| formula | system | theory | remark | energy of the crystal that it was cut from relative to the bulk monoclinic (P21/c) phase [meV per cation] |
|---|---|---|---|---|
| free-standing (111) slab of nonpolar orthorhombic (Pbcn) HfO2 with 5 cation layers | 2 O replaced with 2 NH per face per 48 Å² surface unit cell, indices based on a 4.9 × 5.7 × 5.2 Å unit cell | r²SCAN+rVV10 | not checked against measurements | 120.4 |
| unsupported 5-cation-layer (111) slab cleaved from ferroelectric o-Hf0.5Zr0.5O2 (Pca21) | c as the polar axis, Hf and Zr alternating plane by plane, 45 Å² slab cell with 2 × (F replacing O on its negative face plus F⁻ added on its positive face) | LDA on r²SCAN+rVV10 geometries | not checked against measurements | 43.3 |
| unsupported 4-cation-layer (100) slab cleaved from ferroelectric o-ZrO2 (Pca21) | polar axis ∥ c, adsorbate-free | PBEsol on r²SCAN+rVV10 geometries | not checked against measurements | 52.3 |